Simulation summary

Cu8In3Sn (P3m1), neutral In vacancy (next to 12 Cu, 1 In and 3 Sn), 36-atom cell / HSE06 hybrid DFT / density of states within about 0.4 eV of the Fermi level 0.224 states/eV per atom
ZrTiV₂Si₈ (No. 1), Nᵢ⁰ defect, 36 atoms/cell / HISS / density of states within about 0.4 eV of the Fermi level 0.284 states/eV per atom
Pt₅Al (No. 65), (010) facet, 11.7 Å thick film / r2SCAN meta-GGA / surface energy 1.83 J/m²
TiTa₂Ge₆, (001)-oriented film, approximately 14 Å in thickness, {0001}-oriented with respect to the parent hexagonal axes / r2SCAN meta-GGA / density of states within about 0.2 eV of the Fermi level 0.632 states/eV per atom